Co4Ni3Pd (P-6m2) | DFT-PBEsol (remark: doubtful) | magnetocrystalline anisotropy per atom (positive favours an easy axis over an easy plane) 0.076 meV/atom | MAE per unit volume (positive for easy-axis anisotropy) 1.106 MJ/m³